Calculated properties

tetragonal ScMgSb (scandium magnesium antimonide) (P4/nmm, #129) by DFT (r2SCAN) → ΔEf -0.64 eV atom⁻¹